crystal, space group, system, functional, remark, result, measured
CaTiN2, Pmmn, "(100) surface plane, t_film = 7.2 Å", DFT (r2SCAN), -, conduction band minimum below the vacuum level 1.93 eV, -
Cd5ZnS3Se3, Cm, -, MN12-SX, -, calculated widest band gap in the vicinity of the Fermi level 1.735 eV; calculated highest occupied to lowest unoccupied eigenvalue gap 1.735 eV, -
Cu2CdSnTe4, I-42m, "Ag substituting for Cu, 1 in 8", revPBE0, -, calculated highest occupied to lowest unoccupied eigenvalue gap 1.256 eV, -
Pd3Ni5Ge4, Pm, "copper substituting for palladium (Cu(Pd)) (site 1 of 3), 1-in-6 replacement", hybrid DFT (HSE06), -, substitution energy E_sub 0.95 eV, -
SiSbTe2S, P1, -, r²SCAN+D3(BJ), -, heat of formation -0.24 eV atom⁻¹, -
KI, Fm-3m, -, PET-OMAD-S (machine-learned potential), -, compression modulus 12 GPa, bulk modulus 12.2 GPa (adiabatic)
TiSn4S2Se8, P3m1, "arsenic substituting for sulfur (As(S)) (site 2 of 2), 1-in-6 replacement", DFT (r2SCAN), doubtful: it includes the strain energy of another functional's geometry, substitution energy E_sub 1.88 eV, -
MgZnS2, Pna21, -, DFT (PBEsol), -, cell parameter a 6.746 Å; cell length b 7.816 Å; unit-cell parameter c 6.332 Å, -
TiNbZnSn, Pmmm, -, r²SCAN+SOC, -, density of states within about 0.4 eV of the Fermi energy 0.479 states/eV per atom, -
Ba2MnB2O6, C2/m, "(010) surface plane, t_film = 8.0 Å", hybrid DFT (HSE06), not the ground state, ionization potential (IP) 5.32 eV, -
Mg3HfTi2N6, C2/m, "(010) surface plane, t_film = 4.6 Å", DFT (PBEsol), -, ionization potential (IP) 4.12 eV, -
ScPt3Al2, P63/mmc, "(10-10) surface plane, t_film = 7.4 Å", hybrid DFT (HSE06), doubtful: it includes the strain energy of another functional's geometry, surface energy γ 2.09 J/m^2, -
Co2Pt, Pnma, "neutral cobalt antisite on the platinum site (Co(Pt)), 24-atom supercell, Co-rich conditions", SOGGA11, doubtful: it includes the strain energy of another functional's geometry, defect formation energy -0.08 eV, -
LaScAgGa, F-43m, "neutral Ag vacancy, 32-atom cell", hybrid DFT (HSE06), -, density of states within about 0.4 eV of the Fermi energy 0.587 states/eV per atom, -
Ta2WB2, P4/mbm, -, WC, -, density of states within about 0.2 eV of the Fermi energy 0.229 states/eV per atom, -
Fe2TlS2, I4/mmm, "(100) surface plane, t_film = 7.3 Å", BEEF-vdW, doubtful: it includes the strain energy of another functional's geometry, surface energy γ 0.80 J/m^2, -
Zn3S2Se, I-4m2, "neutral oxygen in an interstitial position (O(i)), 30-atom supercell", PBEsol+U, -, calculated widest band gap in the vicinity of the Fermi level 1.794 eV; calculated highest occupied to lowest unoccupied eigenvalue gap 1.794 eV, -
In2Ga2AsSb3, P3m1, -, DFT (PBEsol), -, Voigt–Reuss–Hill shear modulus 23.15 GPa; E_Hill 59.76 GPa; elastic stiffness c11 77.62 GPa; elastic stiffness c12 34.19 GPa; elastic stiffness c13 25.88 GPa; elastic stiffness c33 102.6 GPa, -
NiSe (nickel selenide), -, "(110) film, around 9 Å in thickness", DFT (PBEsol), -, work function Φ 4.76 eV, -
TaNb4TiC3, Cm, "neutral vacancy on the carbon sublattice (V(C)) (next to 4 Nb and 2 Ti), 36-atom supercell", DFT (r2SCAN), -, density of states within about 0.4 eV of the Fermi energy 0.450 states/eV per atom, -
Zr2Al3, P4/m, "(110) surface plane, t_film = 9.4 Å", HSE12s, -, calculated band gap 0.00 eV, -
Mn7As3P, Amm2, -, PET-OMat-S (machine-learned potential), -, average volume per atom 13.5 Å3/atom, -
Pd6Ge2As, P-62m, -, PET-OMat-S (machine-learned potential), -, average volume per atom 15.5 Å3/atom, -
Ti3W5, C2/m, "neutral titanium antisite on the tungsten site (Ti(W)) (next to 4 Ti and 4 W), 24-atom supercell", DFT (r2SCAN), -, average outward relaxation of the first-neighbor shell around the defect 0.036 Å; largest displacement of a host atom 0.058 Å, -